Relaxed structures from a DFT study of these cases:
- a 2-atom Pt cluster on monolayer MoSe2
- a single Pt adatom on monolayer MoSe2
- a 3-atom Pt cluster on monolayer MoSe2
- a 4-atom Pt cluster on monolayer MoSe2
- a 5-atom Pt cluster on monolayer MoSe2
- a 6-atom Pt cluster on monolayer MoSe2

They can include metastable forms and reference structures, such as a clean host or a free molecule. Learned potentials proposed many of the starting structures, and made any amorphous part.

A slab (Mo16Pt3Se32, net moment 2 μB), relaxed in rev-vdW-DF2:
51
Lattice="13.2148 0 0 6.6074 11.4444 0 0 0 21.7994" pbc="T T F"
Se 1.652 0.948 1.994
Se 4.962 0.952 1.97
Se 8.259 0.957 1.978
Se 11.557 0.952 1.97
Se 3.302 3.821 2.007
Se 6.613 3.82 1.978
Se 9.906 3.821 1.978
Se 13.217 3.822 2.007
Se 4.958 6.681 1.983
Se 8.259 6.676 1.992
Se 11.561 6.681 1.984
Se 14.866 6.688 1.98
Se 6.605 9.524 1.978
Se 9.914 9.523 1.978
Se 13.213 9.534 1.985
Se 16.519 9.534 1.984
Mo 6.609 0.002 3.649
Mo 9.91 0.002 3.649
Mo 9.932 11.426 3.646
Mo 19.801 11.426 3.646
Mo 1.652 2.854 3.672
Mo 4.973 2.853 3.652
Mo 8.259 2.865 3.653
Mo 11.545 2.853 3.651
Mo 6.604 5.721 3.66
Mo 9.915 5.721 3.661
Mo 13.214 5.752 3.659
Mo 16.519 5.752 3.658
Mo 4.957 8.582 3.66
Mo 8.259 8.586 3.661
Mo 11.561 8.582 3.662
Mo 14.867 8.588 3.659
Se 1.652 0.887 5.292
Se 4.96 0.954 5.332
Se 8.259 0.954 5.324
Se 11.558 0.954 5.332
Se 3.344 3.823 5.331
Se 6.613 3.812 5.331
Se 9.906 3.811 5.331
Se 13.175 3.823 5.33
Se 4.958 6.682 5.338
Se 8.259 6.675 5.331
Se 11.56 6.682 5.339
Se 14.867 6.693 5.341
Se 6.605 9.533 5.338
Se 9.913 9.534 5.338
Se 13.216 9.545 5.329
Se 16.518 9.545 5.328
Pt 2.934 2.797 7.415
Pt 13.583 2.796 7.414
Pt 1.652 0.583 7.787

A slab (Mo16Pt3Se32), relaxed in PBEsol:
51
Lattice="13.0708 0 0 6.5354 11.3196 0 0 0 21.5617" pbc="T T F"
Se 8.174 0.943 1.898
Se 11.462 0.929 1.932
Se 4.867 0.957 1.939
Se 6.51 3.788 1.931
Se 9.806 3.77 1.898
Se 13.083 3.758 1.918
Se 8.14 6.626 1.939
Se 16.358 9.43 1.918
Se 1.659 0.927 1.971
Se 3.257 3.796 1.96
Se 4.876 6.601 1.96
Se 11.428 6.648 1.992
Se 14.704 6.603 1.965
Se 6.562 9.419 1.971
Se 9.841 9.411 2.05
Se 13.028 9.418 1.991
Mo 6.533 0.048 3.574
Mo 4.891 2.839 3.611
Mo 8.168 2.831 3.562
Mo 11.441 2.827 3.579
Mo 14.702 2.831 3.613
Mo 9.76 5.638 3.574
Mo 13.061 5.625 3.593
Mo 6.522 5.664 3.611
Mo 16.328 5.666 3.65
Mo 14.73 8.516 3.593
Mo 17.97 8.492 3.613
Mo 6.547 11.313 3.621
Mo 16.343 11.318 3.579
Mo 3.299 0.019 3.66
Mo 8.168 8.453 3.659
Mo 11.456 8.479 3.728
Se 8.185 0.972 5.237
Se 9.786 3.746 5.237
Se 11.427 0.949 5.253
Se 1.627 0.961 5.29
Se 4.937 0.972 5.292
Se 3.262 3.77 5.29
Se 6.545 3.768 5.252
Se 13.062 3.753 5.268
Se 11.403 6.378 5.314
Se 4.902 6.609 5.29
Se 8.162 6.558 5.292
Se 14.638 6.642 5.299
Se 6.516 9.43 5.29
Se 16.351 9.451 5.268
Se 13.248 9.575 5.314
Se 9.751 9.463 5.378
Pt 11.553 8.421 6.635
Pt 13.63 7.226 7.414
Pt 12.079 8.146 9.057

A slab (Mo16Pt3Se32), relaxed in rev-vdW-DF2:
51
Lattice="13.2148 0 0 6.6074 11.4444 0 0 0 21.7994" pbc="T T F"
Se 8.265 0.955 1.929
Se 9.913 3.81 1.93
Se 16.538 9.535 1.95
Se 1.676 0.938 2.002
Se 11.588 0.94 1.965
Se 4.922 0.969 1.969
Se 3.293 3.836 1.992
Se 6.583 3.829 1.964
Se 13.226 3.799 1.95
Se 4.932 6.675 1.992
Se 8.23 6.697 1.969
Se 11.555 6.715 2.019
Se 14.865 6.677 1.996
Se 6.633 9.524 2.002
Se 13.177 9.525 2.019
Se 9.947 9.516 2.079
Mo 6.606 0.05 3.612
Mo 8.258 2.862 3.604
Mo 11.567 2.858 3.622
Mo 9.867 5.699 3.612
Mo 13.204 5.686 3.633
Mo 14.893 8.611 3.633
Mo 16.523 11.443 3.621
Mo 3.334 0.019 3.698
Mo 4.944 2.87 3.652
Mo 14.864 2.862 3.654
Mo 6.594 5.727 3.652
Mo 16.509 5.728 3.688
Mo 8.257 8.547 3.698
Mo 18.168 8.585 3.654
Mo 6.619 11.438 3.663
Mo 11.585 8.571 3.763
Se 1.646 0.97 5.341
Se 4.99 0.982 5.341
Se 8.274 0.982 5.288
Se 11.554 0.959 5.305
Se 3.298 3.813 5.34
Se 6.616 3.81 5.303
Se 9.894 3.788 5.288
Se 13.206 3.794 5.32
Se 8.252 6.633 5.341
Se 4.954 6.682 5.34
Se 14.8 6.714 5.347
Se 6.59 9.533 5.34
Se 16.532 9.555 5.32
Se 11.525 6.457 5.355
Se 9.866 9.563 5.423
Se 13.385 9.679 5.354
Pt 11.685 8.512 6.717
Pt 13.779 7.307 7.506
Pt 12.203 8.224 9.16

A slab (Mo16Pt4Se32, net moment 2 μB), relaxed in r2SCAN+rVV10:
52
Lattice="13.2152 0 0 6.6076 11.4447 0 0 0 21.8" pbc="T T F"
Se 8.26 0.949 2.003
Se 11.563 0.949 2.003
Se 1.64 0.957 1.984
Se 4.967 0.957 1.984
Se 3.304 3.816 1.986
Se 6.607 3.804 1.98
Se 9.911 3.818 2.039
Se 13.216 3.804 1.98
Se 4.951 6.685 1.982
Se 8.266 6.673 2.03
Se 11.556 6.673 2.03
Se 14.872 6.685 1.982
Se 6.607 9.54 1.999
Se 9.911 9.545 2.011
Se 13.216 9.54 1.999
Se 16.519 9.542 2.008
Mo 3.304 0.033 3.634
Mo 1.651 2.861 3.644
Mo 4.957 2.861 3.644
Mo 6.576 5.7 3.636
Mo 13.247 5.7 3.636
Mo 16.519 5.729 3.641
Mo 9.911 0.004 3.666
Mo 8.236 2.849 3.661
Mo 11.587 2.85 3.661
Mo 9.911 5.716 3.703
Mo 4.96 8.583 3.659
Mo 8.25 8.604 3.668
Mo 11.572 8.605 3.667
Mo 14.863 8.583 3.658
Mo 6.607 11.442 3.659
Mo 13.215 11.442 3.659
Se 8.251 0.947 5.324
Se 11.572 0.947 5.323
Se 1.656 0.964 5.308
Se 4.951 0.964 5.308
Se 3.304 3.817 5.297
Se 6.587 3.808 5.317
Se 9.912 3.756 5.338
Se 13.236 3.808 5.317
Se 4.946 6.669 5.308
Se 8.196 6.678 5.296
Se 11.628 6.678 5.292
Se 14.877 6.669 5.308
Se 6.601 9.543 5.328
Se 13.222 9.543 5.328
Se 16.519 9.534 5.316
Se 9.911 9.585 5.33
Pt 9.934 8.831 7.532
Pt 9.947 4.426 7.584
Pt 8.619 6.605 7.62
Pt 11.269 6.613 7.636

A slab (Mo16Pt4Se32, net moment 2 μB), relaxed in r2SCAN+rVV10:
52
Lattice="13.2152 0 0 6.6076 11.4447 0 0 0 21.8" pbc="T T F"
Se 4.939 6.632 1.943
Se 8.276 6.632 1.942
Se 4.949 0.944 2.019
Se 8.265 0.944 2.018
Se 1.649 0.961 2.046
Se 11.566 0.961 2.045
Se 3.293 3.804 2.006
Se 6.607 3.783 2
Se 9.922 3.804 2.005
Se 13.216 3.822 2.001
Se 11.569 6.682 2.004
Se 14.863 6.681 2.005
Se 13.214 9.538 2.004
Se 6.608 9.568 1.983
Se 9.955 9.564 1.965
Se 16.476 9.564 1.966
Mo 3.308 5.717 3.649
Mo 6.608 5.721 3.621
Mo 9.909 5.717 3.647
Mo 8.329 8.541 3.568
Mo 18.102 8.541 3.568
Mo 13.215 0.04 3.685
Mo 4.947 2.856 3.669
Mo 8.268 2.855 3.668
Mo 11.579 2.892 3.677
Mo 14.851 2.891 3.678
Mo 13.215 5.723 3.663
Mo 11.561 8.599 3.657
Mo 14.867 8.6 3.656
Mo 9.917 11.417 3.686
Mo 13.215 11.435 3.671
Mo 16.512 11.418 3.686
Se 6.609 9.392 5.087
Se 4.969 0.947 5.329
Se 8.246 0.948 5.33
Se 3.311 3.836 5.325
Se 6.608 3.827 5.303
Se 9.905 3.837 5.323
Se 13.215 3.844 5.346
Se 4.985 6.684 5.304
Se 8.233 6.683 5.301
Se 11.558 6.685 5.308
Se 14.872 6.686 5.308
Se 13.215 9.533 5.332
Se 1.75 1.029 5.396
Se 11.464 1.032 5.396
Se 9.855 9.523 5.377
Se 16.574 9.524 5.375
Pt 6.604 11.313 6.65
Pt 6.593 8.028 7.153
Pt 17.968 9.748 7.539
Pt 8.436 9.736 7.553

A slab (Mo16Pt4Se32, net moment 2 μB), relaxed in r2SCAN+rVV10:
52
Lattice="13.2152 0 0 6.6076 11.4447 0 0 0 21.8" pbc="T T F"
Se 8.259 0.943 1.996
Se 11.564 0.943 1.996
Se 1.65 0.953 2.002
Se 4.957 0.953 2.002
Se 3.304 3.817 2.002
Se 6.597 3.809 1.987
Se 9.911 3.807 2.018
Se 13.225 3.809 1.987
Se 4.946 6.681 1.996
Se 8.253 6.68 2.019
Se 11.57 6.68 2.018
Se 14.877 6.681 1.996
Se 6.599 9.543 1.996
Se 9.911 9.549 1.987
Se 13.224 9.543 1.996
Se 16.519 9.537 2.011
Mo 3.304 -0.001 3.657
Mo 9.911 0.004 3.663
Mo 8.234 2.844 3.65
Mo 11.588 2.844 3.651
Mo 1.651 2.862 3.657
Mo 4.956 2.861 3.657
Mo 6.58 5.709 3.651
Mo 9.912 5.722 3.667
Mo 13.242 5.709 3.651
Mo 16.519 5.727 3.66
Mo 4.959 8.581 3.663
Mo 8.257 8.614 3.651
Mo 11.565 8.614 3.65
Mo 14.863 8.582 3.663
Mo 13.219 11.442 3.66
Mo 19.818 11.442 3.66
Se 1.653 0.954 5.315
Se 4.955 0.954 5.314
Se 8.254 0.952 5.322
Se 11.568 0.952 5.322
Se 3.304 3.813 5.314
Se 6.602 3.811 5.321
Se 9.911 3.768 5.286
Se 13.221 3.812 5.321
Se 4.952 6.672 5.322
Se 8.22 6.699 5.286
Se 11.603 6.7 5.286
Se 14.871 6.673 5.322
Se 6.609 9.542 5.322
Se 9.912 9.544 5.321
Se 13.214 9.542 5.322
Se 16.519 9.537 5.319
Pt 9.911 4.202 7.564
Pt 8.599 6.48 7.565
Pt 11.228 6.483 7.565
Pt 9.913 5.721 9.603

A slab (Mo16Pt4Se32, net moment 2 μB), relaxed in PBEsol:
52
Lattice="13.0708 0 0 6.5354 11.3196 0 0 0 21.5617" pbc="T T F"
Se 1.623 0.946 1.935
Se 4.913 0.946 1.935
Se 3.268 3.774 1.936
Se 6.536 3.764 1.933
Se 13.07 3.764 1.933
Se 4.899 6.611 1.935
Se 14.707 6.612 1.935
Se 13.069 9.435 1.95
Se 8.169 0.941 1.955
Se 11.437 0.941 1.954
Se 9.803 3.784 2.002
Se 8.182 6.598 1.991
Se 11.424 6.598 1.991
Se 6.537 9.434 1.95
Se 9.803 9.438 1.964
Se 16.338 9.438 1.959
Mo 3.268 0.031 3.594
Mo 9.803 0.005 3.623
Mo 1.634 2.829 3.601
Mo 4.902 2.829 3.601
Mo 8.142 2.819 3.623
Mo 11.464 2.819 3.623
Mo 6.506 5.637 3.598
Mo 13.101 5.637 3.598
Mo 16.339 5.666 3.598
Mo 4.906 8.489 3.615
Mo 8.161 8.51 3.629
Mo 11.445 8.511 3.628
Mo 14.7 8.489 3.615
Mo 6.536 11.317 3.616
Mo 13.07 11.317 3.616
Mo 9.803 5.658 3.681
Se 8.16 0.934 5.287
Se 11.447 0.933 5.287
Se 1.639 0.954 5.271
Se 4.897 0.954 5.271
Se 9.804 3.704 5.304
Se 3.268 3.775 5.26
Se 6.511 3.766 5.285
Se 13.095 3.766 5.285
Se 4.89 6.597 5.272
Se 8.097 6.61 5.278
Se 11.51 6.61 5.275
Se 14.717 6.597 5.271
Se 6.527 9.44 5.291
Se 13.078 9.44 5.292
Se 16.338 9.43 5.278
Se 9.803 9.48 5.296
Pt 9.835 8.688 7.492
Pt 9.825 4.301 7.566
Pt 8.521 6.482 7.6
Pt 11.143 6.475 7.61

A slab (Mo16Pt4Se32, net moment 2 μB), relaxed in rev-vdW-DF2:
52
Lattice="13.2148 0 0 6.6074 11.4444 0 0 0 21.7994" pbc="T T F"
Se 8.26 0.95 1.986
Se 11.563 0.95 1.986
Se 1.641 0.957 1.967
Se 4.967 0.957 1.967
Se 3.304 3.816 1.97
Se 6.606 3.804 1.963
Se 9.911 3.822 2.028
Se 13.216 3.804 1.963
Se 4.951 6.685 1.966
Se 8.269 6.673 2.017
Se 11.553 6.672 2.017
Se 14.871 6.685 1.966
Se 6.608 9.539 1.982
Se 9.911 9.545 1.995
Se 13.215 9.539 1.982
Se 16.518 9.542 1.992
Mo 3.304 0.035 3.635
Mo 1.651 2.86 3.643
Mo 4.956 2.86 3.643
Mo 6.576 5.699 3.635
Mo 13.247 5.698 3.635
Mo 16.519 5.728 3.64
Mo 9.911 0.004 3.665
Mo 8.232 2.85 3.661
Mo 11.59 2.85 3.662
Mo 9.91 5.719 3.712
Mo 4.96 8.582 3.657
Mo 8.251 8.604 3.668
Mo 11.571 8.605 3.667
Mo 14.862 8.582 3.657
Mo 6.608 11.443 3.658
Mo 13.214 11.443 3.658
Se 8.25 0.946 5.338
Se 11.572 0.946 5.338
Se 1.656 0.965 5.324
Se 4.951 0.965 5.323
Se 3.304 3.816 5.311
Se 6.585 3.808 5.333
Se 9.912 3.752 5.35
Se 13.237 3.808 5.333
Se 4.946 6.668 5.322
Se 8.193 6.679 5.319
Se 11.63 6.679 5.315
Se 14.877 6.668 5.323
Se 6.6 9.543 5.342
Se 13.222 9.543 5.342
Se 16.518 9.533 5.33
Se 9.911 9.584 5.343
Pt 9.937 4.376 7.643
Pt 9.938 8.825 7.588
Pt 8.619 6.587 7.682
Pt 11.258 6.586 7.693

A slab (Mo16Pt4Se32, net moment 2 μB), relaxed in PBEsol:
52
Lattice="13.0708 0 0 6.5354 11.3196 0 0 0 21.5617" pbc="T T F"
Se 8.168 0.934 1.949
Se 11.438 0.933 1.949
Se 6.526 3.768 1.94
Se 13.08 3.768 1.94
Se 4.893 6.607 1.949
Se 14.714 6.607 1.949
Se 6.527 9.439 1.949
Se 9.803 9.444 1.94
Se 13.079 9.439 1.949
Se 1.632 0.942 1.955
Se 4.903 0.942 1.955
Se 3.268 3.775 1.955
Se 9.803 3.766 1.975
Se 8.163 6.607 1.975
Se 11.443 6.607 1.975
Se 16.338 9.433 1.964
Mo 9.803 0.005 3.622
Mo 4.903 2.831 3.616
Mo 8.144 2.814 3.612
Mo 11.462 2.814 3.612
Mo 14.703 2.831 3.616
Mo 6.509 5.646 3.612
Mo 13.098 5.646 3.612
Mo 9.803 5.66 3.63
Mo 16.338 5.665 3.619
Mo 4.906 8.487 3.622
Mo 8.168 8.52 3.612
Mo 11.438 8.52 3.612
Mo 14.701 8.487 3.622
Mo 9.803 11.318 3.616
Mo 13.075 11.317 3.619
Mo 19.602 11.317 3.619
Se 1.635 0.944 5.279
Se 4.9 0.944 5.279
Se 8.164 0.941 5.288
Se 11.442 0.941 5.288
Se 9.803 3.726 5.254
Se 3.268 3.772 5.279
Se 6.529 3.77 5.288
Se 13.077 3.77 5.288
Se 4.897 6.6 5.288
Se 8.128 6.627 5.254
Se 11.478 6.627 5.254
Se 14.709 6.6 5.288
Se 6.536 9.439 5.288
Se 9.803 9.44 5.288
Se 13.07 9.439 5.288
Se 16.338 9.433 5.283
Pt 9.803 4.146 7.529
Pt 8.494 6.416 7.529
Pt 11.114 6.417 7.529
Pt 9.804 5.659 9.566

A slab (Mo16Pt4Se32, net moment 2 μB), relaxed in rev-vdW-DF2:
52
Lattice="13.2148 0 0 6.6074 11.4444 0 0 0 21.7994" pbc="T T F"
Se 8.258 0.943 1.98
Se 11.564 0.943 1.98
Se 1.65 0.953 1.987
Se 4.957 0.953 1.987
Se 3.304 3.817 1.987
Se 6.597 3.809 1.97
Se 9.911 3.809 2.004
Se 13.225 3.809 1.97
Se 4.946 6.68 1.98
Se 8.254 6.679 2.004
Se 11.568 6.679 2.004
Se 14.877 6.68 1.98
Se 6.599 9.543 1.98
Se 9.911 9.549 1.97
Se 13.224 9.543 1.98
Se 16.518 9.537 1.996
Mo 3.304 -0.001 3.657
Mo 9.911 0.005 3.663
Mo 8.233 2.844 3.65
Mo 11.589 2.844 3.65
Mo 1.651 2.862 3.657
Mo 4.957 2.862 3.657
Mo 6.58 5.708 3.65
Mo 9.911 5.722 3.671
Mo 13.242 5.708 3.65
Mo 16.519 5.727 3.66
Mo 4.96 8.581 3.663
Mo 8.258 8.614 3.65
Mo 11.564 8.614 3.65
Mo 14.862 8.581 3.663
Mo 13.219 11.442 3.66
Mo 19.818 11.442 3.66
Se 1.653 0.954 5.33
Se 4.954 0.954 5.33
Se 8.254 0.953 5.337
Se 11.568 0.953 5.338
Se 3.304 3.813 5.33
Se 6.601 3.811 5.337
Se 9.911 3.767 5.301
Se 13.221 3.811 5.337
Se 4.952 6.672 5.338
Se 8.219 6.699 5.301
Se 11.604 6.7 5.301
Se 14.87 6.672 5.338
Se 6.609 9.542 5.338
Se 9.911 9.544 5.337
Se 13.213 9.542 5.338
Se 16.518 9.537 5.334
Pt 9.911 4.19 7.605
Pt 8.586 6.487 7.605
Pt 11.238 6.488 7.605
Pt 9.912 5.721 9.66

A slab (Mo16Pt5Se32), relaxed in r2SCAN+rVV10:
53
Lattice="13.2152 0 0 6.6076 11.4447 0 0 0 21.8" pbc="T T F"
Se 6.609 9.538 1.95
Se 1.668 0.979 1.988
Se 4.976 0.966 1.987
Se 8.255 0.966 2.011
Se 11.542 0.977 2.021
Se 3.313 3.825 1.991
Se 6.616 3.804 2.011
Se 9.917 3.818 2.05
Se 13.185 3.819 2.017
Se 8.268 6.646 2.021
Se 11.552 6.648 2.017
Se 4.952 6.668 1.981
Se 14.853 6.668 2.005
Se 9.941 9.539 1.988
Se 13.229 9.54 1.991
Se 16.51 9.538 1.981
Mo 3.328 0.014 3.634
Mo 14.865 2.899 3.644
Mo 4.958 8.585 3.623
Mo 8.258 8.589 3.608
Mo 11.594 8.563 3.644
Mo 6.611 11.441 3.608
Mo 6.606 0.002 3.66
Mo 4.956 2.859 3.66
Mo 8.259 2.861 3.688
Mo 11.562 2.866 3.709
Mo 3.305 5.726 3.651
Mo 6.583 5.715 3.657
Mo 9.915 5.719 3.709
Mo 13.207 5.718 3.677
Mo 14.871 8.583 3.651
Mo 16.5 11.427 3.657
Se 8.254 0.939 5.328
Se 11.559 0.876 5.327
Se 1.662 0.982 5.272
Se 4.953 0.952 5.316
Se 3.305 3.826 5.313
Se 6.592 3.818 5.328
Se 13.23 3.82 5.342
Se 4.95 6.695 5.312
Se 8.19 6.711 5.327
Se 11.575 6.686 5.342
Se 14.874 6.68 5.313
Se 6.59 9.527 5.271
Se 9.941 9.532 5.272
Se 13.226 9.533 5.313
Se 16.532 9.523 5.312
Se 9.904 3.811 5.362
Pt 18.761 11.162 7.35
Pt 7.486 7.804 7.35
Pt 1.358 0.364 7.509
Pt 9.253 9.578 7.508
Pt 7.006 9.767 8.92

A slab (Mo16Pt5Se32, net moment 2 μB), relaxed in r2SCAN+rVV10:
53
Lattice="13.2152 0 0 6.6076 11.4447 0 0 0 21.8" pbc="T T F"
Se 4.966 0.949 1.989
Se 11.557 0.942 1.988
Se 1.647 0.956 1.982
Se 8.254 0.955 2.016
Se 3.301 3.819 1.983
Se 6.609 3.8 2.006
Se 9.91 3.813 2.034
Se 13.227 3.809 1.969
Se 4.948 6.682 1.984
Se 8.261 6.675 2.014
Se 11.565 6.679 2.033
Se 14.875 6.687 1.992
Se 6.598 9.542 1.983
Se 9.926 9.545 2.005
Se 13.213 9.541 2.016
Se 16.51 9.542 2.01
Mo 3.304 0.022 3.64
Mo 11.603 2.843 3.637
Mo 1.652 2.861 3.64
Mo 4.937 2.85 3.641
Mo 3.305 5.725 3.649
Mo 6.577 5.712 3.644
Mo 13.248 5.696 3.64
Mo 8.252 8.616 3.642
Mo 19.819 11.443 3.645
Mo 6.604 0.001 3.674
Mo 9.91 0.004 3.667
Mo 8.246 2.85 3.684
Mo 9.916 5.72 3.687
Mo 4.956 8.583 3.653
Mo 11.567 8.6 3.683
Mo 14.862 8.582 3.668
Se 8.257 0.946 5.337
Se 11.578 0.95 5.313
Se 1.649 0.96 5.302
Se 4.942 0.962 5.318
Se 3.296 3.812 5.303
Se 6.572 3.813 5.339
Se 9.953 3.768 5.313
Se 13.235 3.801 5.311
Se 4.947 6.678 5.314
Se 8.207 6.708 5.256
Se 11.621 6.665 5.314
Se 14.877 6.666 5.314
Se 6.601 9.547 5.312
Se 13.22 9.543 5.338
Se 16.523 9.536 5.318
Se 9.893 9.569 5.335
Pt 7.173 4.331 7.562
Pt 9.728 4.379 7.562
Pt 10.977 6.57 7.562
Pt 9.726 8.8 7.562
Pt 8.295 6.652 7.676

A slab (Mo16Pt5Se32, net moment 2 μB), relaxed in r2SCAN+rVV10:
53
Lattice="13.2152 0 0 6.6076 11.4447 0 0 0 21.8" pbc="T T F"
Se 4.957 0.947 2.023
Se 8.275 0.946 1.998
Se 1.638 0.957 1.982
Se 11.57 0.96 1.995
Se 3.296 3.819 2.029
Se 6.616 3.818 2.023
Se 9.924 3.817 1.997
Se 13.207 3.82 2.005
Se 4.947 6.686 1.982
Se 8.272 6.68 1.987
Se 11.568 6.674 2.013
Se 14.859 6.681 2.005
Se 6.606 9.538 1.996
Se 9.914 9.525 1.987
Se 13.22 9.527 1.998
Se 16.516 9.528 1.997
Mo 6.606 5.764 3.64
Mo 8.264 8.58 3.648
Mo 9.874 11.425 3.641
Mo 16.537 11.435 3.645
Mo 0.002 0.004 3.652
Mo 8.291 2.849 3.656
Mo 14.841 2.847 3.661
Mo 4.952 2.863 3.674
Mo 11.562 2.865 3.665
Mo 9.909 5.72 3.661
Mo 13.219 5.72 3.67
Mo 16.518 5.751 3.659
Mo 4.953 8.578 3.652
Mo 11.564 8.587 3.661
Mo 14.863 8.582 3.665
Mo 13.241 11.423 3.657
Se 1.642 0.944 5.321
Se 4.928 0.897 5.274
Se 8.276 0.945 5.34
Se 11.567 0.947 5.315
Se 3.268 3.837 5.299
Se 9.915 3.815 5.325
Se 13.209 3.811 5.328
Se 6.644 3.865 5.273
Se 4.958 6.688 5.321
Se 8.258 6.686 5.313
Se 11.56 6.678 5.319
Se 14.868 6.684 5.328
Se 6.608 9.536 5.304
Se 9.902 9.533 5.313
Se 13.217 9.536 5.326
Se 16.526 9.537 5.315
Pt 7.463 1.373 7.484
Pt 4.877 1.299 7.578
Pt 3.676 3.613 7.594
Pt 6.289 3.685 7.577
Pt 4.994 2.839 9.611

A slab (Mo16Pt5Se32, net moment 2 μB), relaxed in PBEsol:
53
Lattice="13.0708 0 0 6.5354 11.3196 0 0 0 21.5617" pbc="T T F"
Se 1.627 0.945 1.932
Se 4.911 0.938 1.936
Se 11.431 0.932 1.943
Se 3.263 3.779 1.932
Se 13.078 3.769 1.922
Se 4.896 6.608 1.94
Se 14.711 6.613 1.943
Se 6.528 9.434 1.939
Se 8.165 0.945 1.965
Se 6.536 3.759 1.953
Se 9.8 3.775 1.992
Se 8.173 6.601 1.98
Se 11.434 6.605 1.992
Se 9.816 9.439 1.953
Se 13.068 9.435 1.966
Se 16.331 9.437 1.963
Mo 3.267 0.021 3.595
Mo 6.533 0.002 3.627
Mo 9.803 0.005 3.625
Mo 4.883 2.82 3.595
Mo 8.153 2.82 3.642
Mo 11.476 2.814 3.602
Mo 14.702 2.831 3.598
Mo 6.505 5.644 3.609
Mo 13.104 5.634 3.603
Mo 3.268 5.663 3.607
Mo 4.903 8.489 3.615
Mo 8.168 8.524 3.608
Mo 11.437 8.509 3.642
Mo 14.7 8.487 3.626
Mo 6.533 11.317 3.606
Mo 9.809 5.657 3.661
Se 8.114 6.635 5.237
Se 8.165 0.934 5.3
Se 11.452 0.938 5.28
Se 1.633 0.952 5.264
Se 4.887 0.951 5.277
Se 9.84 3.72 5.284
Se 3.259 3.77 5.264
Se 6.494 3.764 5.305
Se 13.093 3.76 5.281
Se 4.891 6.602 5.282
Se 11.501 6.598 5.284
Se 14.716 6.593 5.281
Se 6.531 9.443 5.282
Se 13.076 9.441 5.3
Se 16.342 9.431 5.283
Se 9.789 9.473 5.306
Pt 7.085 4.275 7.525
Pt 9.631 4.306 7.538
Pt 10.889 6.485 7.538
Pt 9.637 8.701 7.525
Pt 8.22 6.569 7.641

A slab (Mo16Pt5Se32, net moment 2 μB), relaxed in rev-vdW-DF2:
53
Lattice="13.2148 0 0 6.6074 11.4444 0 0 0 21.7994" pbc="T T F"
Se 4.964 0.949 1.971
Se 11.557 0.942 1.974
Se 1.646 0.955 1.966
Se 8.255 0.954 1.997
Se 3.3 3.819 1.966
Se 6.606 3.8 1.985
Se 9.909 3.814 2.018
Se 13.224 3.809 1.952
Se 4.949 6.681 1.969
Se 8.261 6.675 2.003
Se 11.563 6.678 2.018
Se 14.874 6.686 1.974
Se 6.6 9.54 1.969
Se 9.924 9.545 1.985
Se 13.212 9.541 1.998
Se 16.51 9.542 1.995
Mo 3.303 0.022 3.639
Mo 11.604 2.845 3.64
Mo 4.937 2.85 3.639
Mo 14.865 2.862 3.64
Mo 6.576 5.708 3.646
Mo 13.25 5.695 3.641
Mo 16.519 5.726 3.648
Mo 8.256 8.618 3.645
Mo 6.605 11.442 3.647
Mo 6.605 0.002 3.671
Mo 9.911 0.005 3.667
Mo 8.244 2.85 3.681
Mo 9.917 5.719 3.692
Mo 4.957 8.583 3.654
Mo 11.564 8.602 3.681
Mo 14.862 8.581 3.667
Se 11.578 0.95 5.33
Se 1.65 0.962 5.316
Se 4.942 0.961 5.331
Se 3.295 3.812 5.317
Se 9.948 3.767 5.328
Se 13.237 3.802 5.33
Se 4.945 6.676 5.33
Se 8.207 6.706 5.276
Se 11.622 6.669 5.328
Se 14.877 6.665 5.331
Se 6.602 9.546 5.33
Se 16.522 9.535 5.334
Se 8.256 0.946 5.351
Se 6.571 3.809 5.353
Se 13.219 9.544 5.351
Se 9.896 9.571 5.354
Pt 7.164 4.323 7.612
Pt 9.737 4.354 7.62
Pt 11.01 6.556 7.62
Pt 9.746 8.796 7.611
Pt 8.31 6.643 7.72

A slab (Mo16Pt5Se32, net moment 2 μB), relaxed in PBEsol:
53
Lattice="13.0708 0 0 6.5354 11.3196 0 0 0 21.5617" pbc="T T F"
Se 1.622 0.947 1.935
Se 11.443 0.95 1.948
Se 4.893 6.612 1.935
Se 8.18 6.606 1.939
Se 6.534 9.433 1.948
Se 9.806 9.422 1.938
Se 16.336 9.425 1.948
Se 4.903 0.937 1.98
Se 8.183 0.936 1.952
Se 3.26 3.777 1.983
Se 6.542 3.775 1.98
Se 9.813 3.774 1.95
Se 13.063 3.777 1.957
Se 11.442 6.6 1.964
Se 14.697 6.608 1.957
Se 13.075 9.424 1.95
Mo 0.003 0.003 3.61
Mo 4.896 2.833 3.639
Mo 8.2 2.816 3.62
Mo 11.436 2.833 3.623
Mo 14.679 2.816 3.622
Mo 6.534 5.701 3.602
Mo 9.8 5.657 3.62
Mo 13.075 5.657 3.628
Mo 16.338 5.689 3.622
Mo 4.9 8.486 3.611
Mo 8.175 8.486 3.606
Mo 11.438 8.494 3.62
Mo 14.701 8.49 3.623
Mo 9.766 11.3 3.602
Mo 13.098 11.301 3.619
Mo 16.356 11.31 3.606
Se 4.874 0.886 5.243
Se 6.571 3.823 5.243
Se 1.624 0.933 5.289
Se 8.189 0.931 5.309
Se 11.442 0.937 5.28
Se 3.227 3.798 5.268
Se 9.807 3.774 5.292
Se 13.062 3.769 5.293
Se 4.906 6.616 5.289
Se 8.169 6.614 5.279
Se 11.434 6.605 5.284
Se 14.704 6.613 5.293
Se 6.537 9.432 5.268
Se 9.793 9.428 5.279
Se 13.072 9.43 5.292
Se 16.347 9.432 5.28
Pt 4.818 1.276 7.541
Pt 7.393 1.371 7.459
Pt 6.21 3.662 7.54
Pt 3.607 3.58 7.558
Pt 4.926 2.812 9.574
